DFT results

Compound, Symmetry, Functional, Result
CsLaCdTe3, "Cmcm, #63", HSE06 hybrid DFT, calculated lowest direct bandgap 2.45 eV; calculated SOC-corrected band gap 2.15 eV
YPt2Zn4, "P42/mnm, #136", r2SCAN meta-GGA, "spin polarization of the current (negative for minority spin) 0.00 %; lowest intraband plasma frequency over all polarization directions 4.60 eV; largest plasma energy ħω_p along any direction 5.91 eV; bulk resistivity times mean free path, ρ0λ 14.3 10⁻¹⁶ Ω m²; ρλ along the best axis 11.4 10⁻¹⁶ Ω m²; ρλ along the worst axis 16.3 10⁻¹⁶ Ω m²"